Simulation summary

Calculations on a neutral vacancy on the H sublattice in SrPtH4 (Immm) (periodic cell with 36 atoms) with HSE06 yield a computed widest gap in the density of states around E_F of 1.299 eV, a computed energy of the lowest unoccupied state relative to the highest occupied state of 0.888 eV and a largest atomic spin magnetic moment of 0.330 μB.
Calculations on a neutral vacancy on the Fe sublattice in FeAlSi (I4mm) (vs. pure elements, 27 atoms/cell) with MACE-MPA-0 (machine-learned potential) yield a defect formation energy of 2.12 eV.
Calculations on low-pressure Mg3BN3 with B3PW91 yield a computed widest gap in the density of states around E_F of 2.973 eV and a computed energy of the lowest unoccupied state relative to the highest occupied state of 2.973 eV.
Calculations on Mg2Pt3Pd8(010) surface (P-1) (5.9 Å thick film) with PBEsol yield a mean density of states in a window of roughly ±0.2 eV centred on E_F of 1.315 states/eV per atom.
Calculations on Ti-site Sn in MAX-phase Ti2GaN (substituted fraction x = 1/16) with rev-vdW-DF2 (remark: doubtful: it includes the strain energy of another functional's geometry) yield a substitutional energy of 4.42 eV.
Calculations on Cu2Ge (P4/nmm) with LDA yield a computed bandgap of 0.00 eV.
Calculations on a neutral vacancy on the B sublattice in NaSrBO3 (P21/c) (vs. pure elements, 48 atoms/cell) with HSE06 (remark: doubtful: it includes the strain energy of another functional's geometry) yield a defect formation energy of 10.85 eV.
Calculations on TiFeCuAl(110) surface (F-43m) (16.6 Å thick film) with PBEsol yield a mean density of states in a window of roughly ±0.2 eV centred on E_F of 0.834 states/eV per atom.
Calculations on a neutral vacancy on the N sublattice (next to 4 Cr, 1 Mo and 1 Ta) in TaMo2CrN2 (P4mm) (periodic cell with 24 atoms) with PBEsol yield a mean density of states in a window of roughly ±0.4 eV centred on E_F of 0.582 states/eV per atom, a spin polarisation in the vicinity of the Fermi level of 24.79 %, a net spin magnetisation per cell of 7.048 μB and a largest atomic spin magnetic moment of 1.784 μB.
Calculations on Y-site Zr (site 2 of 2) in Y3SnTe2 (C2/m) (substituted fraction x = 1/15) with LDA yield a mean density of states in a window of roughly ±0.4 eV centred on E_F of 0.396 states/eV per atom.
Calculations on a neutral vacancy on the Ca sublattice (10-fold site) in Ca2Zn2As3 (P-1) (vs. pure elements, 28 atoms/cell) with OFR2 (remark: doubtful: it includes the strain energy of another functional's geometry) yield a defect formation energy of 3.91 eV.
With PBEsol, we obtain for Mg-site Ca (6-fold site) in Mg2PdO4 (Imma) (substituted fraction x = 1/16) a substitutional energy of 0.15 eV.
With PBEsol, we obtain for Co2PtPd (P4/mmm) a net magnetization of 1.11 μB per atom.
Calculations on the (110) surface of MoGaO4 (I41md) (4.6 Å film) with optB88-vdW yield a mean density of states in a window of roughly ±0.2 eV centred on E_F of 0.467 states/eV per atom, a spin polarisation in the vicinity of the Fermi level of 6.26 % and a largest atomic spin magnetic moment of 0.482 μB.
With PBEsol, we obtain for a neutral vacancy on the Al sublattice (next to 3 P and 1 Sb) in Ga4Al2P3Sb3 (P3m1) (periodic cell with 36 atoms) a computed energy of the lowest unoccupied state relative to the highest occupied state of 0.000 eV.
With MACE-MPA-0 (machine-learned potential), we obtain for W-site Ni in D019 WIr3 (P63/mmc) (substituted fraction x = 1/6) a substitutional energy of 1.56 eV.
Calculations on Au4Al3(110) surface (I4/mmm) (12.2 Å thick film) with HSE06 (remark: doubtful) yield a mean density of states in a window of roughly ±0.2 eV centred on E_F of 0.273 states/eV per atom.
With Stillinger-Weber (force field), we obtain for Cd3ZnHgSeTe4 (Pm) an arithmetic mean of the Voigt and Reuss shear moduli of 20.30 GPa, a VRH-averaged elastic modulus E of 53.16 GPa, a highest Γ-point phonon frequency of the simulation cell of 258.2 cm^-1, an alloy formation enthalpy from the R3m parent compounds Cd3Hg2SeTe4 and Cd3Zn2SeTe4 of -0.111 meV per atom, a VRH Poisson's ratio of 0.309 and a longitudinal sound velocity v_l (polycrystalline) of 3.418 km s⁻¹.
Calculations on Ga2SnTe (I-42d) with WC (remark: doubtful: it includes the strain energy of another functional's geometry) yield a formation enthalpy of -0.12 eV/atom.
With HSE06, we obtain for MnFe3Co2(010) surface (Cmmm) (11.9 Å thick film) (remark: doubtful: it includes the strain energy of another functional's geometry) a γ_surf of 2.71 J/m².
With HSE06, we obtain for the (101) surface of Pt4Sn (I4/m) (10.2 Å film) a vacuum work function of 4.96 eV.
With r²SCAN, we obtain for MgCd7Se4Te4 (Cm) (close pair) a computed widest gap in the density of states around E_F of 0.828 eV and a computed energy of the lowest unoccupied state relative to the highest occupied state of 0.828 eV.
With rev-vdW-DF2, we obtain for a 2D sheet of ordered WSe0.5Te1.5 (P2/m) (4-layer stack) a computed bandgap of 0.83 eV.
With MGGAC, we obtain for a (11-20)-cut slab of NiAuIn2 (t ≈ 8 Å, outermost In atoms replaced with Sn) a mean density of states in a window of roughly ±0.2 eV centred on E_F of 0.523 states/eV per atom.